Simulation summary

Formula  Case  Method  Remark  Net spin moment (charge state +1) [μB]  Shortest distance across the vacancy, O-C (charge state +1) [Å]  Largest Hirshfeld spin of one atom, on C (charge state +1) [μB]
a Si vacancy near the interface of SiO2 on 4H-SiC(1-100)  1.1 Å into the 4H-SiC from interface 2, at a site bonded to 3 C + 1 O  HSE06 hybrid DFT  one site in one model; the defect moves or rebonds away from this site  1  1.38  0.47